Y6PdPtAg4 (space group #139) by WC (remark: doubtful: it includes the strain energy of another functional's geometry) => formation energy referenced to the P4/mmm phases of Y3PdAg2 and Y3PtAg2 -2.522 meV per atom